compound & symmetry & case & theory & remark & result \\
\hline
added argon atom in amorphous Ti$_{35}$Al$_{15}$N$_{50}$ & - & in one cell, at the most stable site, with nearby atoms Ti 2.44, Al 2.70, N 2.70, N 2.76, Ti 2.89, Ti 3.03 Å away & r2SCAN meta-GGA & a most stable site has a host atom moved to another place, and a lower one may have been missed; a learned potential made the glass & Bader atomic charge q(Ar) -0.12 e; approximate partial volume of Ar 6.8 Å³; change in supercell magnetic moment upon Ar insertion 0.18 μ_B; largest shift in a host atom's position (one nitrogen atom) 3.01 angstrom \\
Cl2 adsorbed on bare wurtzite ZnO(10-10) & - & coverage 0.75 per nm², reacted: split into 2 × Cl (on Zn), 1 Cl-Cl bond opened & RPBE-D3//r2SCAN+rVV10 & not checked against measurements; other products may be lower & reactive adsorption energy relative to the gas-phase molecule (negative = exothermic) -1.42 eV \\
interstitial H near the a-HfO$_2$/a-In$_2$O$_3$ interface & - & distance to interface 1 = 0.9 Å, in a-In$_2$O$_3$, CN(O) = 1 at q = +1, CN(In) = 2 at q = -1 & HSE06 hybrid DFT & one site in one model; shallow levels aren't counted & Fermi-level-independent charge state in the band gap of amorphous In$_2$O$_3$ 1 e \\
a-GaZnO (Ga:Zn = 5:1) & - & H atom (neighbours Ga at 1.62 Å (which has 3 O), Ga at 1.79 Å (4 O); nearest O at 2.54 and 2.55 Å) at an O vacancy holding one H (charge -1; as H on metal; the missing O was bonded to 3 Ga; nearest metals Ga at 1.8 Å, Ga at 1.8 Å, Ga at 2.5 Å, Ga at 3.4 Å and Ga at 3.7 Å) & r2SCAN meta-GGA & such values missed their lab check, which had only other elements; a learned potential made the glass; metals trap two of the electrons & nuclear quadrupole coupling constant C_Q of ²H 0.083 MHz; asymmetry parameter η of the electric field gradient tensor 0.15 \\
amorphous SiO$_2$ with a surface OH density of 4.1 nm⁻² & - & surface O atom (bonded to H and Si, and to Mg of the adsorbate; 0.4 Å below the adsorbate-free surface's top heavy atom; one of 2 alike) beside intact adsorbed MgCp2, adsorbed at an areal density of 0.69/nm² & r2SCAN on r2SCAN+rVV10 geometries & one small patch, and a learned potential made the glass; the surface is metastable, as it has a lower form; partly dissociated, with a bond stretched by over 18% & Bader effective charge of oxygen in the ground state -1.53 e; O Bader charge (core-hole state, incl. hole charge) -0.93 e; range of initial-state O 1s core-level shifts among like atoms (max − min) 0.09 eV \\
cubic scandia & - & F$_{O}$-Mg$_{Sc}$ complex, energetically preferred configuration in each charge state & HSE06 hybrid DFT & the pair may not be bound; not checked against measurements & lowest principal value of the elastic dipole tensor for q = -2, E$_F$ = E$_{VBM}$ (positive = expansive) 3.2 eV; middle principal elastic dipole moment at charge -2, Fermi level at VBM (sign convention: positive expands the crystal) 6.5 eV; highest principal component of the elastic dipole tensor, P$_{max}$ (charge state -2, Fermi level at the valence band maximum, positive for expansion of the host) 7.0 eV \\
silicon-I & - & Pt$_{Si}$-F$_{i}$ complex, total spin moment of 0 μB in the +1 charge state and 1 μB in the 0 charge state, with a metastable structure in the 0 charge state & DD-r2SCAN & it has rearranged away from the named sites & ε(+/0) − E$_v$ 0.82 eV; E$_c$ − ε(+/0) 0.33 eV \\
pristine Pd(111) & - & N atom (in C6H18N3Ti; bonded to 2 C and Ti) of the adsorbed product of the step Ti(NMe2)4 → Ti(NMe2)3* + NMe2*, adsorbed at an areal density of 0.95/nm² & r2SCAN on r2SCAN+rVV10 geometries & the product may have lower forms & Bader effective charge of nitrogen in the ground state -1.25 e; N Bader charge (core-hole state, incl. hole charge) -1.18 e; adsorbate Bader electron gain in the core-hole state (overstates charge transfer) 0.73 \\
non-crystalline In–Ga–Zn oxide with [In]:[Ga]:[Zn] = 2:1:1 & - & In atom (bonded to 5 O and 1 H; to 6 O without the defect; 2.14 Å from the defect) at an O vacancy holding one H (charge +1; as H on metal; the missing O was bonded to 1 In and 2 Ga; nearest metals Ga at 1.7 Å, Ga at 2.2 Å, In at 2.3 Å, In at 3.0 Å and Zn at 3.4 Å) & r2SCAN meta-GGA & not checked against measurements; a learned potential made the glass; without the cell's charged background, about 0.2 eV higher per unit of positive charge; with the core hole its sign may differ & initial-state ΔBE(In 1s) vs. the In mean in the defect-free film 0.38 eV; initial-state In 1s core-level binding energy shift relative to the same atom in the defect-free structure 0.30 eV \\
bilayer of GaSe-type GaInSe2 (Se-In-Ga-Se from the bottom) on SnSe2 in AbC BccB stacking & - & stacking sequence read from the bottom up, capital letters denote anions, lattice-matched by strain & rev-vdW-DF2 with spin-orbit coupling & not checked against measurements & E$_{VBM}$ relative to the top-surface vacuum level, at k = Γ + 0.25(K − Γ) -5.785 eV; projected weight of the highest-energy valence band state on layer 1 from the bottom 29 %; projected weight of the highest-energy valence band state on layer 2 from the bottom 71 %; E$_{CBM}$(M) − E$_{vac}$ (top side) -5.233 eV; layer 1 character of the conduction-band minimum (bottom layer = 1) 96 %; layer 2 character of the conduction-band minimum (bottom layer = 1) 4 % \\
sapphire (aluminum oxide) & - & point defect Mo$_{Al}$, spin state with total moment 3 μB for defect charge 0 and 2 μB for defect charge -1 & r2SCAN + one-dimensional multiphonon theory with HSE06 coupling & the carrier changes its orbital on the way; from an extrapolated curve; such values missed their lab check badly, and real capture can be far faster & direct nonradiative multiphonon electron capture cross section at T = 300 K, initial charge state 0 1.1e-16 cm² \\
a-GaZnO (Ga:Zn = 1:2) & - & O atom (bonded to 1 Ga and 3 Zn; 2.93 Å from the defect) at an O vacancy holding two H (charge +2; as one H on metal and a hydroxyl; the missing O was bonded to 1 Ga and 3 Zn; nearest metals Zn at 1.7 Å, Zn at 2.0 Å, Zn at 2.9 Å, Ga at 3.0 Å and Zn at 3.1 Å) & r2SCAN meta-GGA & not checked against measurements; a learned potential made the glass; includes a lasting rearrangement of the glass; without the cell's charged background, about 0.2 eV higher per unit of positive charge; with the core hole its sign may differ & initial-state ΔBE(O 1s) vs. the O mean in the defect-free film 0.10 eV; initial-state O 1s core-level binding energy shift relative to the same atom in the defect-free structure 0.09 eV \\
zirconium (Zr) & #194 & vacancy-assisted Os migration, replacing zirconium, with a zirconium-site vacancy as its partner & PBEsol on r2SCAN geometries & not checked against measurements & in-plane migration barrier, (001) plane 1.23 eV; upper bound on the 3D migration barrier 1.37 eV; highest saddle-point energy for solute jumps, relative to the most stable solute–vacancy pair 1.23 eV; solute–vacancy binding energy (positive = attractive) 0.42 eV \\
ScAl intermetallic & #221 & free-standing [100] nanowire (d = 0.47 nm), periodic Al$_2$Sc cell of 3 atoms, current parallel to the wire, at 300 K & RPBE on rescaled r2SCAN geometries & not checked against measurements; the relaxation wasn't fully converged & conductance in the ballistic limit 2.52 G₀; ballistic electrical conductance divided by cross-section area 1.12 ×10¹⁵ S/m²; ballistic G/A as a fraction of the bulk value 2.95; ratio of electrical conductivity to that of the bulk for a common constant relaxation time 2.97; relative contribution of the majority spin channel to the total ballistic conductance 60 % \\
gas-phase dissociation LaCp2(SH) → LaCp2 + SH & - & - & r2SCAN-D4//ωB97X-D3(BJ) & not checked against measurements & bond dissociation energy at 0 K 3.91 eV \\
β-Si$_3$N$_4$(0001) with surface densities of 6.0 nm⁻² for NH$_2$ and 6.0 nm⁻² for NH & - & band of the twist of CH2 bonded to two C (mixed with the rock of CH3 bonded to C; bend of CH bonded to two C and Ru; one mode per cell) at the reacting site after the step N-H* + Ru(EtCp)(dmpd) → N-Ru(EtCp)* + Hdmpd (dmpd = 2,4-dimethylpentadienyl), cell covering 1.5 square nanometres & r2SCAN+rVV10 & not checked against measurements; the product may have lower forms & per-cell infrared absorption intensity for light polarized normal to the surface 0.9 km/mol \\
reaction Rh(CH2CHCHCH2)(Cp)* → Rh(CH2CHCHCH2)* + (Cp)* on Rh(211) precovered with 7.3 CO per nm² & - & 1.78 nm² of surface per periodic cell & harmonic transition-state theory on rev-vdW-DF2 & this method missed its lab check on clean surfaces' barriers; DFT didn't follow the whole path; may be too fast, as any rise to the separated fragments isn't counted & log10(k$_f$/s⁻¹) at 200 °C -5.0; log10(k$_f$/s⁻¹) at 300 °C -1.9; log10(k$_f$/s⁻¹) at 400 °C 0.4; log10 of the reactive sticking coefficient at 300 °C, neglecting site blocking by the layer 0.0 \\
Si$_2$Cl$_6$(a) → SiCl$_2$SiCl$_3$(a) + Cl(a) on Si-terminated t-MoSi$_2$(112) predosed to a coverage of 4.8 I atoms/nm² & - & 1.24 nm² of surface per periodic cell & harmonic transition-state theory on RPBE//rev-vdW-DF2 & the barrier may be too high, as the path starts above the reactants' lowest state; the surface itself rearranges; the layer rearranges into a higher form than its reference, and a lower one may exist; may be too fast, as any rise to the separated fragments isn't counted; the reactant is unbound in this method, so this means little & log10(k$_f$/s⁻¹) at 200 °C -27.0; log10(k$_f$/s⁻¹) at 300 °C -20.3; log10(k$_f$/s⁻¹) at 400 °C -15.5 \\
HZO (HfZrO$_4$) & #7 & point defect Co$_{Hf}$, polar orthorhombic phase, Hf and Zr in alternate (001) planes, charge +1, spin 1, about C1 symmetry, nucleus: Zr with 7 O at 2.08 to 2.29 Å, 3.63 Å from the atom with the most spin & r2SCAN on HSE06 geometries & hardly checked against measurements for such a metal; a lower, rearranged state exists; the ground state is unsure; the isotropic part lacks core polarization; in a test radical the isotropic part was over 25% off the all-electron value & b(⁹¹Zr) (axial hf coupling, A∥ = a + 2b) -0.86 MHz \\
amorphous In-Ga-Zn oxide (In:Ga:Zn = 3:1:2) & - & O atom (bonded to 1 Ga and 3 Zn; 3.06 Å from the defect) at an O vacancy holding two H (charge 0; as two H on metals; the missing O was bonded to 2 In, 1 Ga and 1 Zn; nearest metals In at 2.0 Å, In at 2.2 Å, Ga at 2.3 Å, Zn at 2.8 Å and Ga at 3.3 Å) & LAK on r2SCAN geometries & such values missed their lab check; a learned potential made the glass; includes a lasting rearrangement of the glass & ¹⁷O quadrupolar coupling constant C_Q -2.46 MHz \\
Si(110) with H termination away from the reaction site & - & reaction CH3* + H* → CH4(g) (recombinative desorption) at two top atoms that face each other across a trough (Ge-CH3 and Ge-H), cell cross-section 1.25 nm² parallel to the surface & RPBE//r2SCAN+rVV10 & r2SCAN+rVV10 missed its lab check on barriers; a state with two lone dangling bonds may have a lower, spin-polarized form & E$_{act}$, measured from the start of the reaction coordinate 2.21 eV; reverse barrier from the adsorbed products 1.36 eV \\
fourth transition state in the aqueous cleavage of the Si-Si bond of Si(OH)F-Si on an edge of a ten-atom cage cut from silicon and capped with H, as on a (100) face (a cluster model of silicon) by acid hydrolysis with H3O⁺ & - & 3 further explicit waters, etchant at 1 mol/L, associative path; at this point: 2 H transfers & B3LYP-D4/C-PCM & - & Si–Si(leaving group) distance 4.020 angstrom; unsigned wavenumber of the imaginary mode 444 cm^-1 \\
reaction Ru(chd)(CO)3* → Ru(cyclo[CH2CHCHCHCHCH])(CO)3* + H* on Ru(10-15) precovered with 1.2 chd per nm² & - & 1.69 nm² cell, chd: 1,3-cyclohexadiene & harmonic transition-state theory on RPBE//rev-vdW-DF2 & an adsorbed state may be short-lived; no saddle, as the path falls straight to the products; may be too fast, as any rise to the separated fragments isn't counted & log10(k$_f$/s⁻¹) at 200 °C 9.2; log10(k$_f$/s⁻¹) at 300 °C 9.9; log10(k$_f$/s⁻¹) at 400 °C 10.3 \\
clean (10$\bar{1}$0)-oriented AlN surface & - & C atom (bonded to 3 H and C; 2.4 Å above the adsorbate-free surface's top heavy atom; one of 2 alike) of intact adsorbed AlEt3, adsorbed at an areal density of 1.08/nm² & PBEsol ΔSCF on r2SCAN+rVV10 geometries & its lab check passed, but had no case like this; partly dissociated, with a bond stretched by over 18%; at best metastable, as a reacted form is lower & E$_B$(C 1s) (adsorbate-free surface E$_{vac}$ = 0, calibrated to one experimental line) 289.82 eV \\